Computed values

At the r2SCAN meta-GGA level, Zr2NSe2 (space group No. 166) shows a mass density of 6.01 g/cc, an energy above the lowest-energy combination of other phases of 160 meV per atom, a cohesive energy E_c of 5.83 eV per atom and an electronic DOS g(E_F) of 0.26 per eV per atom.
According to r2SCAN meta-GGA, AgCuSe (space group P4/nmm) has a mass density of 7.90 g/cc, an energy above the lowest-energy combination of other phases of 52 meV per atom, a cohesive energy E_c of 3.20 eV per atom and an electronic DOS g(E_F) of 0.07 per eV per atom. Measurements on AgCuSe (P4/nmm) find a density of 7.91 g/cm³ (tetragonal).
At the DFT (PBEsol) level, LiRuPtGe (space group Pnma) shows a mass density of 12.16 g/cc and an electronic DOS g(E_F) of 0.30 per eV per atom.
At the r2SCAN+rVV10 level, ThHSe (space group No. 129) shows a mass density of 9.56 g/cc, an energy above the lowest-energy combination of other phases of 61 meV per atom, a cohesive energy E_c of 5.13 eV per atom and an electronic DOS g(E_F) of 0.49 per eV per atom.
At the r2SCAN meta-GGA level, Ag2ZnSiO4 (space group C222) shows a mass density of 5.54 g/cc, an energy above the lowest-energy combination of other phases of 46 meV per atom and a cohesive energy E_c of 4.48 eV per atom.
At the r2SCAN+rVV10 level, RbLuO2 (space group No. 166) shows a mass density of 7.58 g/cc, an energy above the lowest-energy combination of other phases of -116 meV per atom and a cohesive energy E_c of 5.80 eV per atom. When it is measured, the density is 7.6 g/cm³.
At the r2SCAN meta-GGA level, NaMg2Pd2Pt (space group No. 123) shows a mass density of 8.06 g/cc, an energy above the lowest-energy combination of other phases of 37 meV per atom, a cohesive energy E_c of 3.63 eV per atom and an electronic DOS g(E_F) of 0.23 per eV per atom.
At the r2SCAN meta-GGA level, LiHg2In2 (space group I4/mmm) (no spin) shows a mass density of 9.09 g/cc, a cohesive energy E_c of 1.59 eV per atom and an electronic DOS g(E_F) of 0.317 per eV per atom.
According to r2SCAN+rVV10, LaCu2Si2 (space group No. 139) has a mass density of 6.34 g/cc, an energy above the lowest-energy combination of other phases of -60 meV per atom, a cohesive energy E_c of 5.05 eV per atom and an electronic DOS g(E_F) of 0.28 per eV per atom.
According to DFT (PBE), ZrNiGeSi2 (space group No. 65) has a mass density of 5.85 g/cc, an energy above the lowest-energy combination of other phases of 106 meV per atom, a cohesive energy E_c of 5.27 eV per atom and an electronic DOS g(E_F) of 0.20 per eV per atom.
At the r2SCAN+D4 level, Bi2CdO4 (space group No. 12) shows a mass density of 8.57 g/cc and an energy above the lowest-energy combination of other phases of 17 meV per atom.
According to r2SCAN meta-GGA, IrSbS (space group No. 29) (spin-paired calculation) has a mass density of 10.25 g/cc and a cohesive energy E_c of 4.79 eV per atom. In the lab, IrSbS (pyrite type, P213) shows a density of 10.45 g/cm³ (298 K, ordered, X-ray density).
At the r2SCAN meta-GGA level, Rh6GeBiAs3 (space group No. 187) shows a mass density of 10.82 g/cc, an energy above the lowest-energy combination of other phases of 78 meV per atom, a cohesive energy E_c of 4.75 eV per atom and an electronic DOS g(E_F) of 0.46 per eV per atom.
At the r2SCAN meta-GGA level, SrMgSbH (space group No. 156) shows a mass density of 4.12 g/cc and an energy above the lowest-energy combination of other phases of 25 meV per atom.
According to r2SCAN meta-GGA, LiNiRuGe (space group No. 129) has a mass density of 8.30 g/cc, an energy above the lowest-energy combination of other phases of 38 meV per atom, a cohesive energy E_c of 4.36 eV per atom and an electronic DOS g(E_F) of 0.55 per eV per atom.
According to r2SCAN meta-GGA, Ba5(AsO4)3Cl (space group P63/m) has a mass density of 5.02 g/cc, an energy above the lowest-energy combination of other phases of -13 meV per atom and a cohesive energy E_c of 5.15 eV per atom.
At the DFT (PBEsol) level, RbLaNb2O7 (space group Ima2) shows a mass density of 5.27 g/cc.
At the r2SCAN+rVV10 level, ZnAu2Br4 (space group No. 46) shows a mass density of 6.45 g/cc, an energy above the lowest-energy combination of other phases of 70 meV per atom and a cohesive energy E_c of 2.61 eV per atom.
At the r2SCAN+rVV10 level, SiHBr (space group No. 62) shows a mass density of 2.80 g/cc, an energy above the lowest-energy combination of other phases of 48 meV per atom and a cohesive energy E_c of 3.21 eV per atom.
According to r2SCAN+rVV10, PbBi2O4 (space group No. 139) has a mass density of 9.19 g/cc, an energy above the lowest-energy combination of other phases of 180 meV per atom and a cohesive energy E_c of 3.94 eV per atom.
At the DFT-LDA level, magnesium thiocyanate (space group No. 12) shows a mass density of 2.18 g/cc.
At the r2SCAN+rVV10 level, KBa2VO5 (space group No. 140) shows a mass density of 4.76 g/cc and a cohesive energy E_c of 5.57 eV per atom.
According to r2SCAN meta-GGA, HfTaN3 (space group No. 25) has a mass density of 12.35 g/cc, an energy above the lowest-energy combination of other phases of 207 meV per atom, a cohesive energy E_c of 7.08 eV per atom and an electronic DOS g(E_F) of 0.08 per eV per atom.
According to rev-vdW-DF2, La2SnBr2 (space group No. 166) has a mass density of 5.22 g/cc and an energy above the lowest-energy combination of other phases of 38 meV per atom.